| Formula | Symmetry | System | Method | Result |
|---|---|---|---|---|
| Y-Mg-Pd compound YMgPd | P$\bar{6}$2m, No. 189 | (11$\bar{2}$0) surface | r2SCAN | surface energy 1.08 J/m2 |
| Cu$_{2}$ZnSiSe$_{2}$S$_{2}$ | C2, No. 5 | - | r2SCAN+rVV10 | density 4.78 g/cm³; energy above competing phases 8 meV/atom |